First-principles data

With SOGGA, we obtain for neutral antisite zinc on the tellurium sublattice in Cu₂ZnGeS₂Te₂ (Fmm2, orthorhombic) (32-atom cell, from the pure elements) (remark: doubtful: it includes the strain energy of another functional's geometry) a defect formation energy of 1.53 eV.
Calculations on a neutral B interstitial in TaNbMo2C2 (P3m1) (24-atom cell, from the pure elements) with r²SCAN yield a defect formation energy of 0.33 eV.
With HSE06, we obtain for a neutral B-on-Mn antisite in SrB2MnO6 (R-3) (40-atom cell, from the pure elements) (remark: doubtful: it includes the strain energy of another functional's geometry) a defect formation energy of 2.70 eV.
Calculations on neutral antisite copper on the selenium sublattice in MoCu₃Se₄ (P-43m, cubic) (32-atom cell, from the pure elements) with HSE06 (remark: doubtful: it includes the strain energy of another functional's geometry) yield a defect formation energy of 2.64 eV.
Calculations on neutral antisite tellurium on the selenium sublattice (site 2 of 3) in Y₄Se₅Te (C2/m, monoclinic) (30-atom cell, from the pure elements) with HSE06 (remark: doubtful: it includes the strain energy of another functional's geometry) yield a defect formation energy of 0.78 eV.
Calculations on a neutral Pd vacancy (next to 4 Mg, 6 Pd and 4 Sc) in Mg2ScPd3 (P4/mmm) (24-atom cell, from the pure elements) with MS-B86bl (remark: doubtful: it includes the strain energy of another functional's geometry) yield a defect formation energy of 2.03 eV.
Calculations on a neutral S-on-Pt antisite in HfTiPtS6 (P3m1) (36-atom cell, from the pure elements) with r2SCAN-L (remark: doubtful: it includes the strain energy of another functional's geometry) yield a defect formation energy of 2.68 eV.
With GGA-PBEsol, we obtain for a neutral In-on-Pd antisite (site 3 of 3) in Ba2Pd4InSn3 (P-4m2) (30-atom cell, from the pure elements) a defect formation energy of 0.69 eV.
With r²SCAN, we obtain for neutral antisite nickel on the selenium sublattice in Ni₃Bi₂Se₂ (I2₁3, cubic) (28-atom cell, from the pure elements) a defect formation energy of 2.63 eV.
With GGA-PBEsol, we obtain for neutral antisite tellurium on the antimony sublattice in Na₂ScSbTe₄ (P2/m, monoclinic) (32-atom cell, from the pure elements) (remark: doubtful) a defect formation energy of 1.21 eV.
With HSE06, we obtain for a neutral Sn vacancy (site 2 of 2) in MgPb2Sn2Se5 (Imm2) (30-atom cell, from the pure elements) (remark: doubtful: it includes the strain energy of another functional's geometry) a defect formation energy of 0.97 eV.
With SOGGA, we obtain for neutral antisite selenium on the tellurium sublattice (site 7 of 7) in WV₃SeTe₇ (R3m, rhombohedral) (36-atom cell, from the pure elements) (remark: doubtful: it includes the strain energy of another functional's geometry) a defect formation energy of -0.46 eV.
Calculations on a neutral nitrogen vacancy in spinel SnGe₂N₄ (28-atom cell, from the pure elements) with r2SCAN+D3(BJ) yield a defect formation energy of 2.35 eV.
With SevenNet-l3i5 (machine-learned potential), we obtain for a neutral sulfur vacancy (3-fold site) in a sheet of TiSnSSe₃ (36-atom cell, from the pure elements) a defect formation energy of 0.83 eV.
Calculations on a neutral zinc vacancy in Cd₂HgZnSe₄ (P-4m2, tetragonal) (32-atom cell, from the pure elements) with GGA-PBEsol yield a defect formation energy of 3.04 eV.
With GGA-PBEsol, we obtain for a neutral tellurium vacancy in RuSeTe (P2₁3, cubic) (24-atom cell, from the pure elements) a defect formation energy of 4.12 eV.